First-principles data

[PBEsol] Ga1 K2 Li1 P2 [Ibam, no. 72]: volume per atom = 22.7 Å3/atom